First-principles data

- trigonal TiSiC2 (P3m1): DFT (r2SCAN) lattice constant a 3.237 Å, lattice constant c 5.142 Å
- CsLaIn2Br6 (R3), neutral La-on-In antisite (site 1 of 2), 40-atom cell, from the pure elements: rVV10 (remark: doubtful: it includes the strain energy of another functional's geometry) formation energy -0.55 eV
- NiCuTe (P4/nmm): PET-OMat-S (machine-learned potential) (remark: without LO-TO splitting) highest zone-center phonon 196 cm-1
- tetragonal ordered In0.25Ga0.25Al0.5P (I-42m), zinc substitutional on aluminum (ZnAl), 1 of 16 replaced: MS0 (remark: doubtful: it includes the strain energy of another functional's geometry) substitution energy 2.14 eV
- hexagonal CuSrAs (P63/mmc): DFT-PBEsol density of states within about 0.4 eV of the Fermi level 0.180 states/eV per atom
- tetragonal Al2ZnPtY (100) (I4mm), 12.2 Å thick film: DFT (r2SCAN) surface energy 1.53 J/m2
- monoclinic Zn2CaCs2Se4 (C2/m): vdW-DF-C09 calculated band gap 2.16 eV
- triclinic TiCsSeS2 (100) (P-1), 21.5 Å thick film: AM05 (remark: doubtful: it includes the strain energy of another functional's geometry) surface energy 0.26 J/m2
- rhombohedral ZrTi2CrN4 (R3m), phosphorus substitutional on nitrogen (PN) (next to 3 Cr and 3 Ti), 1 of 16 replaced: DFT (r2SCAN) (remark: doubtful) substitution energy 3.20 eV
- Mg2Cd3S4Se (Imm2), (010) surface, 8.2 Å film: hybrid DFT (HSE06) mean distance to the nearest neighbour 2.458 Å, distance between the film's outermost nuclei 6.694 Å, shortest distance between two atoms 2.377 Å
- tetragonal CuNi4Y2As3 (P-4m2), neutral missing arsenic atom (VAs) (4-fold site), calculated in a cell of 30 atoms: DFT-PBEsol (remark: doubtful: the average over energy may be far from the value at the Fermi level itself, and can even change the other way) density of states within about 0.4 eV of the Fermi level 0.665 states/eV per atom
- trigonal Mo4W2Nb3 (10-10) (P-3m1), 3.9 Å thick film: DFT-PBEsol calculated band gap 0.00 eV
- tetragonal GaZn4Pt5 (P4/mmm): DFT-PBEsol (remark: without LO-TO splitting) highest zone-center phonon 228 cm-1
- BaCoSi2 (Pmmn), Y substituting for Ba, 1 in 8: MS1 density of states within about 0.4 eV of the Fermi level 0.508 states/eV per atom
- hexagonal In2Ag3La (P63/mmc): DFT-PBEsol volume 21.8 Å³/atom
- Rb2NaAs (P63/mmc): DFT-PBEsol volume 35.1 Å³/atom